crystal, method, remark, thermodynamic threshold (T = 0 K) [eV]
gas-phase dissociative ionization e⁻ + P(NMe2) → P + NMe2⁺ + 2 e⁻, B2GP-PLYP-D3(BJ)//ωB97X-D3(BJ), "not checked against measurements; a ground state's spin is unsure; the ion is taken intact, though it has a lower isomer", 11.59